Simulation summary

## hydroxylated m-HfO2(-111) with 2.3 terminal and 2.3 bridging OH groups per nm², band of the antisymmetric C-F stretch of CF bonded to C and two F (the higher in wavenumber of 2 such; one mode per cell) at the reacting site after the step OH* + CF3COOH → O2CCF3* + H2O, 1.3 nm² cell
rev-vdW-DF2 results
remark: not checked against measurements; the product may have lower forms
integrated IR absorption intensity per cell, polarised along the surface normal: 190 km/mol

## amorphous InGaZnO_x (In/Ga/Zn molar ratio 3/1/2), O atom (bonded to 2 In and 2 Zn; to 2 In and 1 Zn without the defect; 2.86 Å from the defect) at an O vacancy holding one H (charge -1; as H on metal; the missing O was bonded to 1 In, 1 Ga and 2 Zn; nearest metals Ga at 2.0 Å, Zn at 2.1 Å, Zn at 2.1 Å, In at 2.5 Å and Ga at 3.3 Å)
DFT (r2SCAN) results
remark: not checked against measurements; a learned potential made the glass; it may ionize in a larger cell; metals trap two of the electrons, and in HSE06 such forms are almost never as stable as charge +1; without the cell's charged background, about 0.2 eV higher per unit of positive charge; with the core hole its sign may differ
initial-state ΔBE(O 1s) vs. the O mean in the defect-free film: -0.53 eV
initial-state chemical shift of the O 1s XPS binding energy from the same atom's defect-free value: 0.18 eV

## reaction Ir(C2H4)2(Cp)* → Ir(cyclo[CCHCHCHCH])(C2H4)2* + H* on Ir(111) precovered with 1.9 (Cp) per nm², 1.61 nm² cell
harmonic transition-state theory on RPBE//rev-vdW-DF2 results
remark: the layer has a lower arrangement that the search missed; the barrier may be too high, as the path starts above the reactants' lowest state; may be too fast, as any rise to the separated fragments isn't counted; the reactant is unbound in this method, so this means little
log10 of the forward rate constant in s⁻¹ at 200 °C: 6.0
log10 of the forward rate constant in s⁻¹ at 300 °C: 7.1
log10 of the forward rate constant in s⁻¹ at 400 °C: 7.9

## gas-phase reaction Mo(N(CH3)2)4 + Si(NH2)4 → Mo(NHSi(NH2)3)(N(CH3)2)3 + HN(CH3)2, second reactant: a molecular model of an amino group; surface modeled: silicon nitride
PW6B95-D3(BJ)//ωB97X-D3(BJ) results
remark: not checked against measurements; the new group bends back onto the metal, which a surface may not allow; a ground state's spin is unsure
ΔH of reaction at 298 K: -9.4 kJ/mol

## wurtzite-phase Al0.67Sc0.33N (0001) layer between two grounded Ti-terminated TiN (111) contacts, 8 cation planes thick, ordered alloy with zigzag chains of the rarer cation, rock-salt TiN strained to fit the film, single domain, with Y in place of all the outermost cations at its top interface, polarized away from the top interface
r2SCAN+rVV10 results
remark: not checked against measurements; the electrode is strained by up to 5.6%
out-of-plane lattice strain in the center of the film relative to bulk under the same in-plane strain: 1.2 %

## zinc-blende InP in F-43m, Be on In's site next to N on P's site, charge +2, Cs symmetry, local vibrational mode: the 8th highest of 9 found about its light atoms, in a phonon gap
DFT (r2SCAN) results
lower of the kinetic energy distribution (KED) fractions for the 2 phosphorus atoms 2.16 Å from the defect's beryllium: 0.05

## surface reaction Co(CH2CHCH2)(CO)3(ads) → Co(CO)3(ads) + CH2CHCH2(ads) on Co/Si-terminated CoSi(100) with preadsorbed Si at a coverage of 14.1 nm⁻², 1.56 nm² cell
rev-vdW-DF2 results
remark: this method missed its lab check on clean surfaces' barriers; the surface itself rearranges; the barrier may be far too high, as the path may not begin at the reactant's lowest pose; DFT didn't follow the whole path
energy barrier for the surface reaction from the adsorbed initial state: 1.19 eV

## InGaZnO4:Sb (R3m, 11.1% substitution on the Zn site, [Sb] = 1.4×10²¹ cm⁻³), crystal with Ga and Zn in separate layers, periodic array of neutral dopants, at the undoped r2SCAN lattice, site symmetry m, no spin-orbit coupling
DFT (r2SCAN) results
remark: the same calculation in HSE06 missed its lab check; another form is close in energy, and other methods may prefer it
calculated Eg(doped) − Eg(undoped), taken between host-like band edges: 0.737 eV